Simulation summary

r2SCAN-L gives HfRhIn5 [P4/mmm] a density of states within about 0.2 eV of the Fermi level of 0.411 states/eV per atom. DFT (PBEsol) predicts that WCo3 [Pm-3n] (no spin) has a density of states within about 0.2 eV of the Fermi level of 2.240 states/eV per atom and an energy relative to the ferromagnetic start of 86.08 meV per Co atom. revTPSS gives Ti4InPbN2 [P-6m2, #187] (-1.2% biaxial strain in the (0001) plane) a density of states within about 0.2 eV of the Fermi level of 0.712 states/eV per atom. SOGGA11 predicts that MgScAl6 [P4/mmm, #123] has a density of states within about 0.2 eV of the Fermi level of 0.438 states/eV per atom. AM05 predicts that V3Rh2Pt [P4/mmm, #123] has a density of states within about 0.2 eV of the Fermi level of 1.018 states/eV per atom. HSE06 hybrid DFT gives Hg2CuTi-type Mn2CoGe (-2.25% biaxial strain in the (001) plane) (remark: doubtful: the run may have ended in a false, metastable or unconverged electronic or spin state) a density of states within about 0.2 eV of the Fermi level of 0.178 states/eV per atom, a spin polarisation near the Fermi level of 32.68 % and a largest spin moment on one atom of 3.845 μB. DFT (PBEsol) predicts that LaAu2CdGa2 [P-3m1] has a density of states within about 0.2 eV of the Fermi level of 0.510 states/eV per atom. DFT (PBEsol) gives TaRu2Co [Pmm2] a density of states within about 0.2 eV of the Fermi level of 1.088 states/eV per atom. rev-vdW-DF2 gives HfSiC2 [Pmm2] a density of states within about 0.2 eV of the Fermi level of 0.380 states/eV per atom and a mean Fermi velocity of 5.803 10⁵ m/s. rSCAN predicts that Ag2Al3 [I4/mmm] has a density of states within about 0.2 eV of the Fermi level of 0.228 states/eV per atom. BEEF-vdW gives TaRh2Al [P4/mmm, #123] (-1% uniaxial strain along [110]) a density of states within about 0.2 eV of the Fermi level of 0.527 states/eV per atom, a mean Fermi velocity of 5.696 10⁵ m/s, an energy relative to the unstrained cell of 1.035 meV/atom and a uniaxial stress, positive in tension of -2.199 GPa. OFR2 gives Ir2CoNiAl4 [P4/mmm, #123] a density of states within about 0.2 eV of the Fermi level of 0.393 states/eV per atom. SCAN gives beta-tin (+2.4% uniaxial strain along [001], other dimensions held) a density of states within about 0.2 eV of the Fermi level of 0.468 states/eV per atom and a mean Fermi velocity of 12.71 10⁵ m/s. HISS predicts that YRuPO [P4/nmm] has a density of states within about 0.2 eV of the Fermi level of 0.194 states/eV per atom. r2SCAN meta-GGA gives Ti2Ni4CdGa [P4/mmm, #123] (on the lattice of Ti2Ni4InGa) a density of states within about 0.2 eV of the Fermi level of 1.060 states/eV per atom. rev-vdW-DF2 predicts that Nb2MoSe4Te2 [P3m1, #156] (-1.5% uniaxial strain along [1-100]) has a density of states within about 0.2 eV of the Fermi level of 0.799 states/eV per atom, an energy relative to the unstrained cell of 1.968 meV/atom and a uniaxial stress, positive in tension of -1.654 GPa.